DFT results

[Cu(H3SiO4)2(H2O)4] (solvent: water), octahedral, doublet, ligand bound by 2 O, protonated at O ×6; ligand, in any protonation state: silicate by ωB97M-V/SMD//B3LYP-D4 with no outer waters => lowest Wiberg bond order from Cu to the ligand's O 0.24, highest Wiberg bond order from Cu to the ligand's O 0.25, minimum copper–water Wiberg bond index 0.05, maximum copper–water bond order (Wiberg) 0.15